Simulation summary

Within HSE, molybdenum dinitride(10$\bar{1}$0) surface (space group #194) (terminated by Mo over 4 N, from the bulk band edges) is found to have a valence band maximum below the vacuum level of 4.49 eV. A Fe atom occupying a Zn lattice site (FeZn) in Zn$_{3}$HgSe$_{4}$ (space group #31) (position 2a, x/a = 0, y/b = 0.83, z/c = 0.49) was studied in r²SCAN+rVV10 with HSE06 band edges (remark: further charges may be stable), where its ZPL energy for electron capture by the +1 charge state equals 0.98 eV, its reorganization energy for electron capture by the q = +1 defect equals 0.19 eV, its ⟨ħω⟩ (e⁻ capture, initial q = +1) equals 23 meV, its lower-bound Huang-Rhys factor for capture of an electron by the defect with charge +1 equals 8.3, its configuration-coordinate crossing-point barrier for electron capture by the +1 charge state equals 0.83 eV and its PL band maximum ħω_max for radiative capture of a CBM electron in charge state +1 equals 0.79 eV.